DFT results

r2SCAN+U predicts that MgMn8Si10O30 [P1] has a crystal density of 3.59 g cm⁻³ and a formation energy ΔEcp relative to the most competing phases of 46 meV/atom.

DFT-r2SCAN predicts that RbAlO2 [Fd-3m] has a crystal density of 3.71 g cm⁻³, a formation energy ΔEcp relative to the most competing phases of 22 meV/atom and a cohesive energy Ec of 5.27 eV atom⁻¹.

OFR2 predicts that Ti6Al2C [Fm-3m, No. 225] has a crystal density of 4.17 g cm⁻³ and a DOS(EF) of 1.25 per eV per atom.

DFT-r2SCAN predicts that TmWC2 [Pnma, No. 62] has a crystal density of 12.43 g cm⁻³, a formation energy ΔEcp relative to the most competing phases of -6 meV/atom and a DOS(EF) of 0.28 per eV per atom.

In the lab, Cu2ZnGeS4 (I-42m) shows a density of 4.354 g/cm³ (stannite, 300 K, X-ray). r2SCAN+rVV10 gives stannite CZGeS [I-42m, No. 121] a crystal density of 4.46 g cm⁻³, a formation energy ΔEcp relative to the most competing phases of -2 meV/atom and a cohesive energy Ec of 3.84 eV atom⁻¹.

DFT-HSE06 gives ErBiO3 [Ibca] a crystal density of 8.98 g cm⁻³ and a formation energy ΔEcp relative to the most competing phases of 79 meV/atom.

DFT-r2SCAN gives Ru4AlGe3 [P4/mmm, No. 123] a crystal density of 9.99 g cm⁻³, a formation energy ΔEcp relative to the most competing phases of 20 meV/atom, a cohesive energy Ec of 5.43 eV atom⁻¹ and a DOS(EF) of 0.20 per eV per atom.

DFT-r2SCAN gives Cs2(NO2)(NO3) [Ima2] a crystal density of 3.59 g cm⁻³, a formation energy ΔEcp relative to the most competing phases of 10 meV/atom and a cohesive energy Ec of 3.82 eV atom⁻¹.

DFT-r2SCAN gives Cu4FeSe4 [I-42m, No. 121] a crystal density of 6.03 g cm⁻³, a formation energy ΔEcp relative to the most competing phases of 12 meV/atom, a cohesive energy Ec of 3.64 eV atom⁻¹ and a DOS(EF) of 0.29 per eV per atom.

DFT-r2SCAN predicts that SrGa4O7 [C2/c, No. 15] has a crystal density of 4.65 g cm⁻³, a formation energy ΔEcp relative to the most competing phases of 4 meV/atom and a cohesive energy Ec of 5.06 eV atom⁻¹.

HSEsol predicts that AgPb11Sn4Te16 [P1] has a crystal density of 7.90 g cm⁻³ and a formation energy ΔEcp relative to the most competing phases of 24 meV/atom.

DFT-r2SCAN predicts that Pt5Te4 [P21/c] has a crystal density of 12.55 g cm⁻³, a formation energy ΔEcp relative to the most competing phases of 4 meV/atom, a cohesive energy Ec of 4.50 eV atom⁻¹ and a DOS(EF) of 0.33 per eV per atom.

As measured, Ta2GaC (P63/mmc) has a density of 13.05 g/cm³ (theoretical density from lattice parameters). DFT-r2SCAN predicts that MAX-phase Ta2GaC has a crystal density of 13.01 g cm⁻³, a formation energy ΔEcp relative to the most competing phases of -11 meV/atom, a cohesive energy Ec of 7.13 eV atom⁻¹ and a DOS(EF) of 0.38 per eV per atom.

r2SCAN+rVV10 gives HfMo2O8 [P-31m] (no spin) a crystal density of 4.97 g cm⁻³ and a cohesive energy Ec of 6.33 eV atom⁻¹.

r2SCAN+rVV10 predicts that NbNi [Pmma, No. 51] has a crystal density of 9.02 g cm⁻³, a formation energy ΔEcp relative to the most competing phases of 91 meV/atom, a cohesive energy Ec of 5.97 eV atom⁻¹ and a DOS(EF) of 0.81 per eV per atom.

DFT-r2SCAN predicts that Ni2InSbO6 [R3] has a crystal density of 6.77 g cm⁻³, a formation energy ΔEcp relative to the most competing phases of 5 meV/atom and a cohesive energy Ec of 4.63 eV atom⁻¹.

DFT-HSE06 predicts that Mg2InN [P63/mmc, No. 194] has a crystal density of 4.31 g cm⁻³ and a formation energy ΔEcp relative to the most competing phases of 51 meV/atom.

DFT-r2SCAN predicts that In12V(PF6)11F6 [P-3m1, No. 164] has a crystal density of 3.62 g cm⁻³, a formation energy ΔEcp relative to the most competing phases of 59 meV/atom and a cohesive energy Ec of 4.03 eV atom⁻¹.

DFT-r2SCAN gives SrSmAl3O7 [Cmm2, No. 35] a crystal density of 4.53 g cm⁻³ and a formation energy ΔEcp relative to the most competing phases of 10 meV/atom.

When Ca2Al2O5 (Ima2) is measured, the density is 3.481 g/cm³ (X-ray density). DFT-r2SCAN predicts that brownmillerite C2A has a crystal density of 3.50 g cm⁻³, a formation energy ΔEcp relative to the most competing phases of -1 meV/atom and a cohesive energy Ec of 6.15 eV atom⁻¹.

Measurements on Ti2N (P42/mnm) find a density of 4.91 g/cm³ (X-ray density). DFT-r2SCAN predicts that ε-dititanium nitride has a crystal density of 4.95 g cm⁻³, a cohesive energy Ec of 6.18 eV atom⁻¹ and a DOS(EF) of 0.454 per eV per atom.

DFT-r2SCAN gives Sc4GaS2 [Cmcm, No. 63] a crystal density of 3.80 g cm⁻³, a formation energy ΔEcp relative to the most competing phases of 3 meV/atom, a cohesive energy Ec of 5.00 eV atom⁻¹ and a DOS(EF) of 0.63 per eV per atom.

DFT-r2SCAN predicts that TiMo2 [I4/mmm, No. 139] has a crystal density of 8.46 g cm⁻³, a formation energy ΔEcp relative to the most competing phases of -17 meV/atom, a cohesive energy Ec of 5.46 eV atom⁻¹ and a DOS(EF) of 0.71 per eV per atom.

DFT-PBEsol gives Sc2BC2 [I4/mmm, No. 139] a crystal density of 3.59 g cm⁻³, a formation energy ΔEcp relative to the most competing phases of 29 meV/atom and a DOS(EF) of 0.36 per eV per atom.